rhombohedral lanthanum aluminate [#167], Ag interstitial, lowest-energy state along the hop path; r²SCAN (remark: rough, as the host's stress is far from linear; the supercell may bias an open shell's anisotropy; depends on the cell's size; not checked against measurements); min eig(Pij), elastic dipole tensor, q = +2, EF − E_VBM = 0 (positive for expansion) 23.0 eV; intermediate principal value of the force dipole tensor (elastic dipole, positive for dilation of the crystal) in the +2 charge state, EF at the valence band top 25.2 eV; maximum eigenvalue of the elastic dipole tensor Pij for q = +2 and EF = E_VBM (positive = expansive) 41.2 eV
gaseous MoO2FCl, name: chlorofluorodioxomolybdenum; binary-encounter-Bethe (BEB) theory on G0W0 levels//ωB97X-D3(BJ) (remark: not checked against measurements); electron-impact total ionization cross section (TICS) at 200 eV 9.46 Å²; electron-impact total ionization cross section (TICS) at 500 eV 5.91 Å²; electron-impact total ionization cross section (TICS) at 1000 eV 3.68 Å²